bare Pd(111) surface, O atom (bonded to H and C, and to Pd of the surface) of intact adsorbed iPrOH, adsorption density 0.95 nm⁻² by RPBE ΔSCF on r2SCAN+rVV10 geometries (remark: not checked against measurements) → core-level O 1s binding-energy shift (relative to O bonded to H and C in gaseous iPrOH, after adding the adsorbate-free surface's work function) -1.05 eV
HfO₂/SiO₂/Si₀.₅Ge₀.₅(001) (channel strained to Si), O atom (bonded to 2 Si at 1.62 to 1.64 Å with an angle of 150°; 2.0 Å from the defect's centre; at the Si0.5Ge0.5/SiO2 interface at the channel's lower face) at a Si dangling bond (backed by one Ge, one O and one Si) with added F (charge 0; 0.2 Å into the amorphous SiO2 from the Si0.5Ge0.5/SiO2 interface at the channel's lower face) in a stack by PBEsol ΔSCF on HSE06 geometries (remark: atoms' shifts narrowly missed their lab check; one small model of the interface; the alloy is an ordered stand-in) → O 1s core-electron binding energy (CEBE) minus its mean inside the amorphous SiO₂ on the channel's top face without the defect -1.08 eV, ΔEIS(O 1s) relative to the mean line in defect-free amorphous SiO₂ on the channel's upper face -0.06 eV, screening part of the O 1s core-level binding-energy shift vs. the average line in defect-free a-SiO₂ on the channel's upper face -1.02 eV
amorphous indium gallium oxide with an atomic In:Ga ratio of 1:5, O atom (of those within 4 Å) whose 1s level changes most at an O vacancy holding one H (charge +1) by HSE06 ΔSCF on r2SCAN geometries (remark: not checked against measurements; a learned potential made the glass; without the cell's charged background, about 0.2 eV higher per unit of positive charge; some sites aren't minima in HSE06; some sites include a lasting rearrangement of the glass) → O 1s core-level shift (CLS) averaged over 24 sites and referenced to the mean O binding energy in the defect-free film 0.28 eV, lowest O 1s core-level shift among 24 sites, relative to the mean O 1s binding energy of the defect-free film -0.50 eV, maximum ΔEB(O 1s) over 24 sites, referenced to the mean for O in the defect-free film 0.91 eV, O 1s core-level shift (CLS) averaged over the 11 sites with 3 Ga as bonded neighbours and referenced to the mean O binding energy in the defect-free film 0.27 eV, average O 1s binding energy of the 10 sites bonded to 1 In and 2 Ga minus the average for O in the defect-free film 0.29 eV
amorphous gallium zinc oxide with an atomic Ga:Zn ratio of 1:1, O atom (neighbours Ga at 1.87 Å (which has 4 O), Ga at 1.93 Å (3 O), Zn at 2.10 Å (4 O); 2.94 Å from the defect) at an O vacancy (charge 0; the missing O was bonded to 2 Ga and 1 Zn; nearest metals Ga at 1.2 Å, Ga at 1.6 Å, Zn at 2.1 Å, Zn at 2.8 Å and Ga at 3.2 Å) by LAK ΔSCF on r2SCAN geometries (remark: not checked against measurements; a learned potential made the glass) → O 1s chemical shift in binding energy, referenced to the average of all O sites in the defect-free film 0.05 eV